DFT results

crystal & case & theory & remark & result \\
\hline
4H-silicon carbide & phosphorus-on-silicon substitution next to a silicon vacancy, minimum-energy geometry along the jump path & r2SCAN & a rival form or path lies close; not checked against measurements & relaxation volume of the defect with charge +1, electron chemical potential at the VBM -9.3 Å^3; Ω$_{rel}$ for q = +1 with E$_{F}$ at the conduction-band minimum -8.9 Å^3 \\
a-Ga$_{2}$O$_{3}$ & O atom (bonded to 3 Ga; 2.67 Å from the defect) (the higher in coupling of 2 such) at an O vacancy holding two H (charge 0; as two H on metals; the missing O was bonded to 3 Ga; nearest metals Ga at 1.8 Å, Ga at 1.8 Å, Ga at 2.5 Å, Ga at 3.1 Å and Ga at 3.5 Å) & LAK on r2SCAN geometries & such values missed their lab check; a learned potential made the glass & NQCC C_Q for ¹⁷O 5.32 MHz \\
β-phase Si$_{3}$N$_{4}$(0001) at coverages of 6.0 NH$_{2}$ nm⁻² and 6.0 NH nm⁻² & reaction N-H* + SiH2(NEt2)2 → N-SiH(NEt2)2* + H2 (first ligand exchange), A$_{cell}$ = 1.50 nm² & r2SCAN+rVV10 & - & vacuum-referenced highest occupied level of the unreacted slab -4.24 eV; lowest unoccupied energy level of the starting slab with respect to vacuum -0.54 eV; surface-normal dipole of the simulation cell at the TS minus that of the surface before reaction (positive outwards) -0.26 e Å \\
reaction Ru(C6H6)(tmm)* → Ru(cyclo[CCHCHCHCHCH])(tmm)* + H* on Ru(0001) & tmm: trimethylenemethane & harmonic transition-state theory on optB88-vdW//rev-vdW-DF2 & the same calculation in rev-vdW-DF2 missed its lab check on barriers & log10(k$_{f}$/s⁻¹) at 200 °C 5.7; log10(k$_{f}$/s⁻¹) at 300 °C 6.9; log10(k$_{f}$/s⁻¹) at 400 °C 7.7; log10 k$_{b}$ (s⁻¹ per site, unit coverages) at 300 °C -18.8; log10 of the reaction probability per incident gas molecule at 300 °C 0.0 \\
gas-phase ligand-exchange reaction SiCl(CH$_{3}$)$_{3}$ + AlH$_{3}$ → SiH(CH$_{3}$)$_{3}$ + AlH$_{2}$Cl & - & transition-state theory with Eckart tunneling on PBE0-D3(BJ)//ωB97X-D3(BJ) & not checked against measurements & log10 k at 100 °C (high-pressure limit, k in cm³ molecule⁻¹ s⁻¹) -14.1; log10 k at 200 °C (high-pressure limit, k in cm³ molecule⁻¹ s⁻¹) -14.0; log10 k at 300 °C (high-pressure limit, k in cm³ molecule⁻¹ s⁻¹) -13.9; log10 k at 400 °C (high-pressure limit, k in cm³ molecule⁻¹ s⁻¹) -13.9 \\
reduced-density amorphous InGaZnO$_{4}$ (ρ = 4.75 g cm⁻³) & O atom (bonded to 1 In and 2 Ga; 3.19 Å from the defect) at interstitial H (charge -1; as a hydroxyl; nearest metals Zn at 2.5 Å, In at 2.7 Å, In at 2.7 Å, Ga at 2.9 Å and Ga at 3.6 Å) & LAK on r2SCAN geometries & such values missed their lab check; a learned potential made the glass; it may ionize in a larger cell; metals trap two of the electrons, and in HSE06 such forms are almost never as stable as charge +1 & NQCC C_Q for ¹⁷O 3.88 MHz \\
clean Pt(110) surface after uptake of 9.2 Cl atoms/nm² & removal of one surface atom as PtCl2(g), 0.87 nm² slab cell & r2SCAN+rVV10 & not checked against measurements; an upper bound; its electronic state is in doubt & removal energy of the most easily removed site found, with surface species providing any ligands 3.58 eV \\
gas-phase reaction ScCp2Cl → ScCpCl + Cp & - & PBE0-D3(BJ) & not checked against measurements & 298 K enthalpy of reaction 399.4 kJ mol⁻¹; entropy change on reaction at a temperature of 298 K and a pressure of 1 bar 214 J/(mol K) \\
pristine W(110) & full inhibitor layer of pyrrole (bound by pyrrole → C4H4N* + ½ H2), 1.48 nm² supercell, coverage of 4.7 molecules/nm² & optB88-vdW//r2SCAN+rVV10 & r2SCAN+rVV10 missed its lab check on layers' densities and losses; the full layer is unfavourable at 200 °C and 100 Pa & mean energy of reaction per molecule -1.11 eV; ΔE$_{rxn}$ for re-adsorbing the most weakly bound molecule -0.40 eV \\
amorphous GaZnO_x (Ga/Zn = 1/2) & O atom (bonded to 2 Ga and 1 Zn; 3.45 Å from the defect) at an O vacancy (charge 0; the missing O was bonded to 1 Ga and 2 Zn; nearest metals Ga at 1.5 Å, Zn at 1.6 Å, Zn at 2.0 Å, Ga at 3.1 Å and Zn at 3.6 Å) & HSE06 on r2SCAN geometries & such values missed their lab check; a learned potential made the glass; the sign means little, as η is near 1 & NQCC C_Q for ¹⁷O 4.70 MHz \\
hydrogenated amorphous carbon (a-C:H, 36 at.% H, C$_{96}$H$_{54}$ cell) & one CO molecule, static geometry at the minimum-energy site of one simulation cell, centre 2.64 Å from the closest atom of the guest-free glass, closest contact O···H = 2.67 Å & r2SCAN+rVV10 & the glass is a bond-switching model; for the intact gas, which may also react with the glass & sum of the net Bader charges of the molecule's atoms -0.03 e; intramolecular bond length 1.137 Å; displacement of the most displaced atom of the amorphous host 0.07 Å; deformation energy of the glass 0.00 eV \\
amorphous In-Ga-Zn oxide (In:Ga:Zn = 2:1:3) & Zn atom (bonded to 4 O; 3.29 Å from the defect) at interstitial H (charge -1; as H on metal; nearest metals In at 1.8 Å, In at 2.5 Å, In at 2.9 Å, In at 3.2 Å and Zn at 3.3 Å) & HSE06 on r2SCAN geometries & such values missed their lab check; a learned potential made the glass; usually not the lowest form at this charge & ⁶⁷Zn quadrupolar coupling constant C_Q -9.3 MHz \\